Simulation summary

Calculations on a surface Hf atom (bonded to 6 O, and to O of the adsorbate; 1.8 Å below the adsorbate-free surface's top heavy atom; one of 3 alike) beside intact adsorbed Ti(OMe)4 on hydroxylated (1̄11) face of monoclinic-phase HfO₂ bearing 2.3 terminal and 2.3 bridging OH groups per square nanometer (coverage 0.76 per nm²) with r2SCAN+rVV10 (remark: a bond of the surface opens) yield a minimum Hf–O bond length of 2.04 angstrom, a longest Hf–O bond length of 2.29 angstrom and a distance from surface Hf to the bonded O atom of the adsorbate of 2.27 angstrom.